DFT results

When gaseous WS2 (name: tungsten disulfide) is calculated with ωB97M-V//ωB97X-D3(BJ) (remark: a ground state's spin is unsure), the W 5d AO contribution to the ionized MO (vertical ionization) is 59 %, the S 3p AO contribution to the ionized MO (vertical ionization) is 35 %, the fraction of the orbital vacated by vertical ionization not spanned by the occupied free-atom shells is 6 % and the hole-orbital RMS radius (vertical ionisation) is 1.7 angstrom.
When gaseous WO(NMe2)2 (name: bis(dimethylamido)oxotungsten) is calculated with ωB97M-V//ωB97X-D3(BJ), the W 5d AO contribution to the ionized MO (vertical ionization) is 65 %, the W 6s AO contribution to the ionized MO (vertical ionization) is 31 % and the hole-orbital RMS radius (vertical ionisation) is 1.5 angstrom.
We ran ωB97M-V//ωB97X-D3(BJ) on gaseous WO2I (name: iododioxotungsten) and found that its W 5d AO contribution to the ionized MO (vertical ionization) is 58 %, its W 6s AO contribution to the ionized MO (vertical ionization) is 23 %, its O 2p AO contribution to the ionized MO (vertical ionization) is 12 % and its hole-orbital RMS radius (vertical ionisation) is 1.5 angstrom.
When gaseous WCl2 (name: tungsten dichloride) is calculated with ωB97M-V//ωB97X-D3(BJ) (remark: a ground state's spin is unsure), the W 5d AO contribution to the ionized MO (vertical ionization) is 70 %, the Cl 3p AO contribution to the ionized MO (vertical ionization) is 27 % and the hole-orbital RMS radius (vertical ionisation) is 1.6 angstrom.
When gaseous WCp2H (name: bis(cyclopentadienyl)hydridotungsten) is calculated with ωB97M-V//ωB97X-D3(BJ), the W 5d AO contribution to the ionized MO (vertical ionization) is 72 %, the C 2p AO contribution to the ionized MO (vertical ionization) is 27 % and the hole-orbital RMS radius (vertical ionisation) is 1.7 angstrom.
When gaseous WOI2 (name: diiodooxotungsten) is calculated with ωB97M-V//ωB97X-D3(BJ), the W 5d AO contribution to the ionized MO (vertical ionization) is 59 %, the I 5p AO contribution to the ionized MO (vertical ionization) is 39 % and the hole-orbital RMS radius (vertical ionisation) is 2.0 angstrom.
We ran ωB97M-V//ωB97X-D3(BJ) on gaseous WCl2Br (name: bromodichlorotungsten) and found that its W 5d AO contribution to the ionized MO (vertical ionization) is 74 %, its Cl 3p AO contribution to the ionized MO (vertical ionization) is 24 % and its hole-orbital RMS radius (vertical ionisation) is 1.6 angstrom.
When gaseous W(C6H6)(CO)3 (name: (benzene)tricarbonyltungsten) is calculated with ωB97M-V//ωB97X-D3(BJ), the W 5d AO contribution to the ionized MO (vertical ionization) is 63 %, the O 2p AO contribution to the ionized MO (vertical ionization) is 18 %, the C 2p AO contribution to the ionized MO (vertical ionization) is 14 % and the hole-orbital RMS radius (vertical ionisation) is 1.9 angstrom.
When gaseous W(NtBu)2(NMe2) (name: bis(tert-butylimido)(dimethylamido)tungsten) is calculated with ωB97M-V//ωB97X-D3(BJ), the W 5d AO contribution to the ionized MO (vertical ionization) is 56 %, the W 6s AO contribution to the ionized MO (vertical ionization) is 27 %, the N 2p AO contribution to the ionized MO (vertical ionization) is 12 % and the hole-orbital RMS radius (vertical ionisation) is 1.6 angstrom.
We ran ωB97M-V//ωB97X-D3(BJ) on gaseous WBr2 (name: tungsten dibromide) and found that its W 5d AO contribution to the ionized MO (vertical ionization) is 67 %, its Br 4p AO contribution to the ionized MO (vertical ionization) is 31 % and its hole-orbital RMS radius (vertical ionisation) is 1.8 angstrom.